Simulation summary

compound	symmetry	method	volume per atom [Å³/atom]
Ti2RuMo	P4/mmm	DFT (LDA)	14.3
TiPt2Al	P4mm	DFT-PBEsol	15.4